Simulation summary

formula & space group & system & functional & remark & energy of substitution [eV] \\
\hline
low-pressure Mg3BN3 & - & Pd incorporated on the B sublattice, 1 of 8 replaced & optB86b-vdW & doubtful: it includes the strain energy of another functional's geometry & 5.34 \\
monoclinic Ca3Ir2Si4 & C2/m & Na incorporated on the Ca sublattice (8-fold site), 1 of 9 replaced & PET-OMAD-S (machine-learned potential) & - & 1.44 \\
orthorhombic GeSi5 & Amm2 & Ga incorporated on the Ge sublattice, 1 of 12 replaced & PET-OMat-S (machine-learned potential) & - & 0.29 \\
Ti2NbSn & P42/mmc & Ge substituting for Sn, 1 in 8 & DFT-LDA & doubtful: it includes the strain energy of another functional's geometry & -0.51 \\